DFT results

| crystal | symmetry | functional | remark | result |
|---|---|---|---|---|
| Sc3Zr3Ni2 | No. 8 | r²SCAN | the magnetic order is undecided | magnetic energy difference ΔE = E_other − E_FM (lowest-energy other order) 1 meV per magnetic atom |
| Nd4TeSe5 | No. 82 | HSE06 | 4f levels left out | calculated band gap 1.68 eV |